First-principles data

CHCCHC adsorbed on Al/Ru-terminated RuAl(110) was studied in RPBE//rev-vdW-DF2 (remark: the same calculation in rev-vdW-DF2 missed its lab check), where its energy of formation from CH4(g) and H2(g) equals 5.88 eV.